Calculated properties

GGA-PBEsol gives the (0001) surface of TaNi3 (R-3m) (6.4 Å film) a surface energy of 2.5 J/m².
MACE-MPA-0 (machine-learned potential) gives a (010)-oriented surface of SrPtIn (Pnma, no. 62) (4.5-Å-thick slab) a surface energy of 0.6 J/m².
LDA gives a (110)-oriented surface of Li₂PtAl (F4̄3m, no. 216) (12.7-Å-thick slab) (remark: doubtful: it includes the strain energy of another functional's geometry) a surface energy of 1.2 J/m².
rev-vdW-DF2 predicts that a (112̄0)-oriented surface of InAl₄As₄Sb (R3m, no. 160) (8.3-Å-thick slab) (remark: doubtful: it includes the strain energy of another functional's geometry) has a surface energy of 0.7 J/m².
GGA-PBEsol gives a (100)-oriented surface of copper germanium selenide (Cmc2₁, no. 36) (11.7-Å-thick slab) a surface energy of 0.3 J/m².
MACE-MPA-0 (machine-learned potential) gives a (001)-oriented surface of CsTlF₂ (C2/m, no. 12) (10.8-Å-thick slab) a surface energy of 0.2 J/m².
GGA-PBEsol gives a (101̄0)-oriented surface of KGdTe₂ (R3̄m, no. 166) (7.7-Å-thick slab) a surface energy of 0.6 J/m².
GGA-PBEsol gives a (112̄0)-oriented surface of ScInN₂ (P3m1, no. 156) (8.9-Å-thick slab) a surface energy of 1.5 J/m².
GGA-PBEsol predicts that a (112̄0)-oriented surface of Ti₄ZnGeC₂ (P6̄m2, no. 187) (4.6-Å-thick slab) has a surface energy of 2.5 J/m².
r²SCAN gives a (101)-oriented surface of Pd₅Ni (P4/mmm, no. 123) (5.3-Å-thick slab) a surface energy of 1.8 J/m².
LDA predicts that the (100) surface of Ru3CoAl4 (I4/mmm) (10.4 Å film) (remark: doubtful: it includes the strain energy of another functional's geometry) has a surface energy of 2.7 J/m².
WC gives the (11-20) surface of TiNbAl (P63/mmc) (9.2 Å film) (remark: doubtful: it includes the strain energy of another functional's geometry) a surface energy of 2.3 J/m².
r²SCAN gives a (110)-oriented surface of K₃In₂Br₅ (I4/mmm, no. 139) (13.0-Å-thick slab) a surface energy of 0.1 J/m².
r²SCAN gives a (100)-oriented surface of In₅P₄As (I4̄, no. 82) (4.7-Å-thick slab) a surface energy of 1.0 J/m².
GGA-PBEsol predicts that a (112̄0)-oriented surface of rubidium nickel tribromide (P6₃/mmc, no. 194) (14.5-Å-thick slab) (remark: not the ground state) has a surface energy of 0.1 J/m².
r²SCAN+D3(BJ) gives a (112̄0)-oriented surface of RbScTe₂ (P6₃/mmc, no. 194) (10.6-Å-thick slab) a surface energy of 0.5 J/m².
HSE predicts that a (112̄0)-oriented surface of In₃GaP₂Sb₂ (R3m, no. 160) (6.5-Å-thick slab) (remark: doubtful: it includes the strain energy of another functional's geometry) has a surface energy of 0.5 J/m².
SevenNet-0 (machine-learned potential) gives a (100)-oriented surface of K₃F₂Br (Immm, no. 71) (4.3-Å-thick slab) a surface energy of 0.2 J/m².
r²SCAN predicts that a (010)-oriented surface of VCr₅ (Cmmm, no. 65) (6.0-Å-thick slab) has a surface energy of 3.7 J/m².
r²SCAN gives a (010)-oriented surface of CaPtSi (Pnma, no. 62) (6.5-Å-thick slab) a surface energy of 1.1 J/m².
HSE gives a (100)-oriented surface of Mn₂FeCo (I4/mmm, no. 139) (3.4-Å-thick slab) (remark: doubtful: it includes the strain energy of another functional's geometry) a surface energy of 0.0 J/m².
HSE gives the (010) surface of PtPd4Bi (C2/m) (8.5 Å film) (remark: doubtful: it includes the strain energy of another functional's geometry) a surface energy of 1.3 J/m².
OFR2 gives a (110)-oriented surface of Y₅Ru₄Ni (P4/mmm, no. 123) (4.8-Å-thick slab) (remark: doubtful: it includes the strain energy of another functional's geometry) a surface energy of 1.4 J/m².
GGA-PBEsol predicts that the (11-20) surface of Zr2S3 (R-3) (6.1 Å film) has a surface energy of 0.7 J/m².
r²SCAN predicts that a (110)-oriented surface of FrK₂As (Fm3̄m, no. 225) (8.8-Å-thick slab) has a surface energy of 0.3 J/m².
HSE gives a (001)-oriented surface of CoAsTe (P2₁3, no. 198) (8.9-Å-thick slab) a surface energy of 0.9 J/m².
WC predicts that a (010)-oriented surface of Ag₂CuZn₃ (Cmmm, no. 65) (19.0-Å-thick slab) (remark: doubtful: it includes the strain energy of another functional's geometry) has a surface energy of 1.6 J/m².
HSE gives a (101̄0)-oriented surface of PdNi₅ (P6̄2m, no. 189) (11.3-Å-thick slab) (remark: doubtful: it includes the strain energy of another functional's geometry) a surface energy of 1.5 J/m².
mBEEF predicts that a (110)-oriented surface of TiW₃ (Fm3̄m, no. 225) (8.9-Å-thick slab) (remark: doubtful: it includes the strain energy of another functional's geometry) has a surface energy of 3.0 J/m².
BEEF-vdW gives the (110) surface of Ga2SiS (I-42d) (7.8 Å film) (remark: doubtful: it includes the strain energy of another functional's geometry) a surface energy of 0.7 J/m².
r²SCAN gives a (110)-oriented surface of TiNbWAl (P4mm, no. 99) (9.2-Å-thick slab) a surface energy of 2.4 J/m².
r²SCAN gives the (100) surface of AgPSe (Pnma) (6.1 Å film) a surface energy of 0.2 J/m².